First-principles data

L12 Zn₃Nb by DFT-PBEsol → C44 100.5 GPa, νH 0.257, longitudinal wave speed cL in a polycrystal 5.486 km/s, transverse acoustic velocity vT in polycrystalline form 3.139 km/s, elastic-constant Debye temperature TD 424.7 K
Cu2ZnZrS4 (space group I-42m), -1.5% uniaxial strain along [001] by PET-OMat-S (machine-learned potential) → average volume per atom 20.2 Å3/atom
zinc-blende cadmium sulphide by DFT-HSE06 → calculated Eg (direct) 1.730 eV [observed: band gap 2.4 eV (sphalerite)]
wurtzite MgTe (space group P63mc), +2% biaxial strain in the (0001) plane, other dimensions held by GW (G₀W₀@PBE) → calculated Eg (direct) 3.296 eV [observed: unstrained MgTe (β, wurtzite, P63mc): band gap 3.49 eV (direct)]
ordered HfVGe₀.₅Si₀.₅ (space group P4mm, #99) by WC → near-Fermi-level density of states (DOS, window half-width ≈ 0.2 eV) 0.443 states/eV per atom
Al₂GaP₃ (space group P3m1, #156) by DFT-PBEsol → average volume per atom 20.4 Å3/atom
WVO₅ (space group I4mm, #107) by PET-MAD-S 1.6 (machine-learned potential) → lowest optical-branch frequency at the BZ center (negative for an imaginary mode) -208.7 1/cm
MoSnS₂Se₂ (space group Cm, #8) by DFT (LDA) (remark: doubtful) → near-Fermi-level density of states (DOS, window half-width ≈ 0.2 eV) 0.368 states/eV per atom
VTi₃O₈ (space group Cm, #8), ε_biax = -1% in the (001) plane by DFT-r2SCAN → magnetic moment 0.08 μ_B/atom
Ni₂PtFe (space group Pmmm, #47), +2.4% equibiaxial strain in (001), other strain components zero by PET-OMat-S (machine-learned potential) → E(ε) − E(0) 18.45 meV per atom, mean in-plane normal stress in the tension-positive convention 9.371 GPa
Ga₂AsBi (space group P4̄m2, #115) by DFT (LDA) → near-Fermi-level density of states (DOS, window half-width ≈ 0.2 eV) 0.402 states/eV per atom, Fermi-surface average of vF 10.36 10⁵ m/s
Nb2Mo2SSe7 (space group P3m1), -1.6% uniaxial strain along [1-100] by PBE+D3(BJ) (remark: doubtful) → near-Fermi-level density of states (DOS, window half-width ≈ 0.4 eV) 0.390 states/eV per atom